Computed values

Si$_{10}$VW$_{4}$ (Fmmm), (001) surface, 11.3-Å-thick slab by N12 → calculated band gap 0.00 eV
AgW$_{5}$, (010) surface slab, approx. thickness: 14 Å, orientation: {100} (parent cubic basis), substitution: Re for outermost W by HSE06 → calculated band gap 0.00 eV
Ta3NbSn8 (P422) by r²SCAN+rVV10 → calculated band gap 0.00 eV
Ag$_{4}$Au$_{4}$Pt (I4/mmm) by HSEsol → calculated band gap 0.00 eV
CrRh$_{8}$ (I4/mmm) by vdW-DF-C09 → calculated band gap 0.00 eV
Cl$_{6}$K$_{2}$Pu (C2/m), (110) surface, 17.6-Å-thick slab by GGA-PBEsol → calculated band gap 0.20 eV
Mo$_{2}$Nb$_{6}$Ta (C2/m) by r²SCAN → calculated band gap 0.00 eV
SiTaTe (P4/nmm), isolated sheet, thickness of 3 layers by HSE06+D3(BJ) → calculated band gap 0.00 eV
AlGa$_{3}$InP$_{5}$ (Imm2), (100) surface, 5.9-Å-thick slab by GGA-PBEsol → calculated band gap 0.18 eV
TaRh2Zn (I4/mmm) by HISS+SOC → calculated band gap 0.00 eV
Ag$_{5}$Au$_{6}$Ge (C2/m), (010) surface, 13.0-Å-thick slab by HSE12s → calculated band gap 0.00 eV
Ag5Cu4 (Fmm2) by r²SCAN+SOC → calculated band gap 0.00 eV